Simulation summary

| compound | space group | case | theory | remark | result |
|---|---|---|---|---|---|
| CuNi2 | P-3m1 | +1.5% biaxial strain in the (0001) plane | DFT (PBEsol) | - | near-Fermi-level density of states (DOS, window half-width ≈ 0.2 eV) 1.390 states/eV per atom; average v_F 2.394 10⁵ m/s; DOS spin polarization near E_F -69.07 %; largest local spin magnetic moment μ_spin 0.448 μ_B; magneto-crystalline anisotropy energy per atom (positive values indicate an easy axis) -0.070 meV/atom; magnetocrystalline anisotropy energy per unit volume (positive values favor an easy axis) -1.035 MJ/m³ |
| BPH5Br | Cmc21 | - | DFT-LDA | doubtful | hole effective mass (harmonic mean over directions) 2.981 m₀ |